Calculated properties

* half-Heusler ZrPdPb: DFT-HSE06 computed band gap 0.52 eV
* FrCsSe2 (space group P-62m): DFT-HSE06 computed band gap 1.89 eV
* BPO4 (space group P61): DFT-r2SCAN computed band gap 7.64 eV
* MgAlSiN3 (space group P21): DFT-HSE06 computed band gap 5.53 eV
* Os2TiSi (space group Fm-3m): DFT-r2SCAN computed band gap 0.00 eV
* InHfSe3 (space group P-3m1): DD-RSH-CAM with spin-orbit coupling computed band gap 1.36 eV
* LiSr (space group Pm-3m): DFT-r2SCAN computed band gap 0.00 eV
* LiNdO2 (space group P-4m2): DFT-r2SCAN (remark: 4f levels left out) computed band gap 3.93 eV
* Ba4CdZnP4 (space group I222): DD-RSH-CAM with spin-orbit coupling computed band gap 1.41 eV
* LiInSe2 (space group R-3m): GW (G0W0@r2SCAN) computed band gap 1.97 eV [experimental value: LiInSe2 (Pna21): band gap 2.83 eV (298 K)]
* CaPd3Ge2 (space group Imma): DFT-r2SCAN computed band gap 0.00 eV
* TcAl2 (space group P6422): DFT-r2SCAN computed band gap 0.00 eV